Calculated properties

| crystal | case | theory | remark | log10 of the defect diffusivity in cm²/s, charge +2, 100 °C | log10 of the defect diffusivity in cm²/s, charge +2, 200 °C | log10 of the defect diffusivity in cm²/s, charge +2, 300 °C | log10 of the defect diffusivity in cm²/s, charge +2, 400 °C |
|---|---|---|---|---|---|---|---|
| an O vacancy in amorphous Ga2O3 | 180-atom sample no. 4 | HSE06 (relaxed in HSE06) + transition-state theory with r2SCAN prefactors | a learned potential made the glass; not checked against measurements; corrected for the glass's own relaxation; a lower path may be missing | -21.9 | -17.6 | -14.9 | -13.0 |
| oxygen vacancy (V_O) in low-density amorphous InGaZnO4 (ρ = 4.75 g/cm³) | 168-atom sample no. 2 | r2SCAN + transition-state theory | a learned potential made the glass; not checked against measurements | -27.0 | -21.5 | -18.0 | -15.4 |